Calculated properties

crystal	space group	method	result
LiLa4NiO8	Cmmm	r2SCAN+U	hole mass (along b) 1.8 m_e; hole mass (along c) 9.6 m_e; hole mass (along a) 10 m_e
C6H3ClF5N	P-1	r2SCAN+rVV10	hole mass (at 9° from the normal to the ac plane) 5.6 m_e; hole mass (at 32° from [101]) 9.2 m_e; hole mass (at 20° from [10−1]) 13 m_e
C7H9AgF4O4S2	P-1	r2SCAN+rVV10	hole mass (at 7° from the normal to the bc plane) 2.0 m_e; hole mass (at 2° from b) 4.7 m_e
Bi2AlS4I	C2/m	r2SCAN+rVV10	hole mass (along b) 0.42 m_e; hole mass (at 13° from the normal to the bc plane) 6.0 m_e; hole mass (at 13° from c) 20 m_e
K2FeC4O4	Fddd	r2SCAN	hole mass (along c) 8.7 m_e; hole mass (along a) 10 m_e; hole mass (along b) 27 m_e
KTlMnBr4	P2_1/m	r2SCAN+U+rVV10	hole mass (along b) 7.4 m_e; hole mass (at 19° from [10−1]) 12 m_e; hole mass (at 8° from [101]) 22 m_e
BaIr4S8	C2/m	r2SCAN	hole mass (at 7° from c) 2.0 m_e; hole mass (along b) 3.5 m_e; hole mass (at 7° from the normal to the bc plane) 4.7 m_e
Ag3OsBr2F6	C2/m	r2SCAN	hole mass (at 10° from the normal to the ab plane) 1.1 m_e; hole mass (along b) 1.4 m_e; hole mass (at 10° from a) 3.6 m_e
AgC3O5N5	P2_1/c	r2SCAN	hole mass (along b) 15 m_e; hole mass (at 10° from the normal to the ab plane) 18 m_e
K2NiF4-type Ba2PbO4	-	r2SCAN	hole mass (in the ab plane) 2.0 m_e; hole mass (along c) 2.2 m_e
Ca2SiO4	P2_1/m	r2SCAN	hole mass (at 2° from [101]) 1.5 m_e; hole mass (along b) 3.3 m_e
C6H7NO2	P-1	r2SCAN+rVV10	hole mass (at 20° from c) 2.1 m_e; hole mass (at 13° from the normal to the bc plane) 4.7 m_e; hole mass (at 12° from b) 5.5 m_e
ordered SI0.5Cl0.5	P-1	r2SCAN+rVV10	hole mass (at 3° from a) 0.99 m_e; hole mass (at 22° from the normal to the ac plane) 1.9 m_e; hole mass (at 11° from [1−11]) 4.4 m_e
C18H12N6O4Zn	C2	r2SCAN+rVV10	hole mass (along a) 5.4 m_e; hole mass (along b) 10 m_e; hole mass (normal to the ab plane) 15 m_e
AgPdTi2F11	C2/m	r2SCAN	hole mass (along b) 1.7 m_e
FrLi2H3	Cmcm	r2SCAN	hole mass (along c) 2.4 m_e; hole mass (along a) 3.0 m_e; hole mass (along b) 3.5 m_e